bond-switch-generated a-SiO₂ of normal density, one CO2 molecule, passing through a ring of 7 Si and 7 O at one periodic cell's bottleneck, centred 2.42 Å from the nearest atom of the undisturbed structure, closest contact 2.55 Å between C of the gas and O of the glass
functional: r2SCAN+rVV10
remark: not checked against measurements; the glass is a bond-switching model
barrier to permeation (highest point of the easiest path through the glass, relative to the free gas): 0.54 eV
barrier to diffusion (highest point of the easiest path through the glass, relative to the lowest site): 1.11 eV
zero-point correction to the barrier to permeation: 0.05 eV

amorphous organosilicate dielectric (SiCOH) averaging 0.67 methyl groups per silicon atom (simulated as Si₂₇C₁₈O₄₅H₅₄), one triplet O2 molecule, diffusion bottleneck in a single cell, its center 1.87 Å from the closest atom of the guest-free glass, closest contact d(O–H) = 2.54 Å
functional: PBE0-D3(BJ) on r2SCAN+rVV10 geometries
remark: not checked against measurements; the glass is a bond-switching model; the search can miss sites where the gas takes an electron or reacts; what the saddle joins is unconfirmed
barrier to permeation (highest point of the easiest path through the glass, relative to the free gas): -0.04 eV
barrier to diffusion (highest point of the easiest path through the glass, relative to the lowest site): 0.08 eV